Calculated properties

1. a-(Ta2O5)0.471(SiO2)0.338(HfO2)0.191: r²SCAN+rVV10 (remark: a learned potential made the glass) harmonic vibrational heat capacity per unit mass at 100 K 0.135 J/(g K), harmonic vibrational heat capacity per unit mass at 150 K 0.199 J/(g K), harmonic vibrational heat capacity per unit mass at 200 K 0.250 J/(g K), harmonic vibrational heat capacity per unit mass at 250 K 0.289 J/(g K), harmonic vibrational heat capacity per unit mass at room temperature 0.320 J/(g K), harmonic vibrational heat capacity per unit mass at 400 K 0.362 J/(g K)